Computed values

At the DFT-r2SCAN level, Ca7Pt2Ag2 [Imm2] shows a reflectance at 450 nm of 45 %, a reflectance at 550 nm of 65 %, a reflectance at 633 nm of 72 % and a reflectance at 650 nm of 73 %.
At the DFT-r2SCAN level, La2Ni3Si6 [Cmmm] shows a reflectance at 450 nm of 46 %, a reflectance at 550 nm of 48 %, a reflectance at 633 nm of 47 % and a reflectance at 650 nm of 47 %.
According to DFT-r2SCAN, La8CoNiRh2 [Cmmm] has a reflectance at 450 nm of 43 %, a reflectance at 550 nm of 49 %, a reflectance at 633 nm of 58 % and a reflectance at 650 nm of 59 %.
According to DFT-r2SCAN, Ti3VRu2 [P4/mmm] has a reflectance at 450 nm of 56 %, a reflectance at 550 nm of 58 %, a reflectance at 633 nm of 57 % and a reflectance at 650 nm of 56 %.
According to DFT-r2SCAN, ScNi12B6 [R-3m] has a reflectance at 450 nm of 48 %, a reflectance at 550 nm of 50 %, a reflectance at 633 nm of 56 % and a reflectance at 650 nm of 57 %.
At the DFT-r2SCAN level, Hf2Ir5Ge [Pbam] shows a reflectance at 450 nm of 52 %, a reflectance at 550 nm of 52 %, a reflectance at 633 nm of 51 % and a reflectance at 650 nm of 52 %.
At the DFT-r2SCAN level, NiCu4Au3 [I4/mmm] shows a reflectance at 450 nm of 57 %, a reflectance at 550 nm of 66 %, a reflectance at 633 nm of 70 % and a reflectance at 650 nm of 71 %.
At the r²SCAN+rVV10 level, AgSnTeSe [R-3m] shows a reflectance at 450 nm of 38 %, a reflectance at 550 nm of 42 %, a reflectance at 633 nm of 37 % and a reflectance at 650 nm of 36 %.
According to DFT-r2SCAN, Ca2RhZn3 [P63/mmc] has a reflectance at 450 nm of 56 %, a reflectance at 550 nm of 60 %, a reflectance at 633 nm of 61 % and a reflectance at 650 nm of 62 %.
According to DFT-r2SCAN, Mg2Au4Zn3 [C2/m] has a reflectance at 450 nm of 75 %, a reflectance at 550 nm of 79 %, a reflectance at 633 nm of 81 % and a reflectance at 650 nm of 81 %.
At the DFT-r2SCAN level, YVSn [P4/nmm] shows a reflectance at 450 nm of 47 %, a reflectance at 550 nm of 40 %, a reflectance at 633 nm of 44 % and a reflectance at 650 nm of 45 %.
According to DFT-r2SCAN, Hf2Si [P-62m] has a reflectance at 450 nm of 44 %, a reflectance at 550 nm of 59 %, a reflectance at 633 nm of 60 % and a reflectance at 650 nm of 60 %.
At the DFT-r2SCAN level, RhPd2PtGa2 [Pmc21] shows a reflectance at 450 nm of 53 %, a reflectance at 550 nm of 58 %, a reflectance at 633 nm of 64 % and a reflectance at 650 nm of 64 %.
According to DFT-r2SCAN, CaCo4Sn2Ge4 [I-42m] has a reflectance at 450 nm of 51 %, a reflectance at 550 nm of 55 %, a reflectance at 633 nm of 53 % and a reflectance at 650 nm of 53 %.
At the DFT-r2SCAN level, Mg3Al13 [Amm2] shows a reflectance at 450 nm of 89 %, a reflectance at 550 nm of 88 %, a reflectance at 633 nm of 85 % and a reflectance at 650 nm of 84 %.
According to DFT-r2SCAN, Mg4Pt2Ag3 [C2/m] has a reflectance at 450 nm of 54 %, a reflectance at 550 nm of 69 %, a reflectance at 633 nm of 82 % and a reflectance at 650 nm of 83 %.
According to r²SCAN+rVV10, Y5BiSb4 [R-3m] has a reflectance at 450 nm of 39 %, a reflectance at 550 nm of 39 %, a reflectance at 633 nm of 39 % and a reflectance at 650 nm of 40 %.
At the DFT-r2SCAN level, LaZnGa4 [P6/mmm] shows a reflectance at 450 nm of 64 %, a reflectance at 550 nm of 69 %, a reflectance at 633 nm of 71 % and a reflectance at 650 nm of 71 %.
According to DFT-r2SCAN, V4Ru5Si [P4/mmm] has a reflectance at 450 nm of 61 %, a reflectance at 550 nm of 58 %, a reflectance at 633 nm of 57 % and a reflectance at 650 nm of 57 %.
According to DFT-r2SCAN, Li7Pb2 [P-3m1] has a reflectance at 450 nm of 40 %, a reflectance at 550 nm of 35 %, a reflectance at 633 nm of 56 % and a reflectance at 650 nm of 58 %.
According to DFT-r2SCAN, CaZrNi2 [P4/mmm] has a reflectance at 450 nm of 42 %, a reflectance at 550 nm of 54 %, a reflectance at 633 nm of 55 % and a reflectance at 650 nm of 55 %.
At the r²SCAN+rVV10 level, YIn3Te4 [R-3m] shows a reflectance at 450 nm of 49 %, a reflectance at 550 nm of 43 %, a reflectance at 633 nm of 37 % and a reflectance at 650 nm of 36 %.
According to DFT-r2SCAN, Fe2CuAl2 [R-3m] has a reflectance at 450 nm of 49 %, a reflectance at 550 nm of 56 %, a reflectance at 633 nm of 53 % and a reflectance at 650 nm of 54 %.
At the DFT-r2SCAN level, AgAuIn2O4 [P-6m2] shows a reflectance at 450 nm of 23 %, a reflectance at 550 nm of 20 %, a reflectance at 633 nm of 19 % and a reflectance at 650 nm of 18 %.
According to DFT-r2SCAN, YPt2Ga3 [P6/mmm] has a reflectance at 450 nm of 43 %, a reflectance at 550 nm of 46 %, a reflectance at 633 nm of 51 % and a reflectance at 650 nm of 51 %.
At the DFT-r2SCAN level, Sc3ZrCu4 [P4/mmm] shows a reflectance at 450 nm of 31 %, a reflectance at 550 nm of 43 %, a reflectance at 633 nm of 48 % and a reflectance at 650 nm of 49 %.
At the DFT-r2SCAN level, Zr3IrCu2 [Cmmm] shows a reflectance at 450 nm of 39 %, a reflectance at 550 nm of 55 %, a reflectance at 633 nm of 61 % and a reflectance at 650 nm of 63 %.
At the DFT-r2SCAN level, V2RhIr3 [Cmmm] shows a reflectance at 450 nm of 69 %, a reflectance at 550 nm of 67 %, a reflectance at 633 nm of 67 % and a reflectance at 650 nm of 66 %.
According to DFT-r2SCAN, BaCaMgGa [F-43m] has a reflectance at 450 nm of 62 %, a reflectance at 550 nm of 64 %, a reflectance at 633 nm of 59 % and a reflectance at 650 nm of 59 %.
According to DFT-r2SCAN, Sr2Pt3 [Cmce] has a reflectance at 450 nm of 44 %, a reflectance at 550 nm of 45 %, a reflectance at 633 nm of 43 % and a reflectance at 650 nm of 43 %.
According to DFT-r2SCAN, SrRh3 [R-3m] has a reflectance at 450 nm of 61 %, a reflectance at 550 nm of 68 %, a reflectance at 633 nm of 68 % and a reflectance at 650 nm of 68 %.
According to DFT-r2SCAN, WNi [P21/m] has a reflectance at 450 nm of 56 %, a reflectance at 550 nm of 58 %, a reflectance at 633 nm of 56 % and a reflectance at 650 nm of 56 %.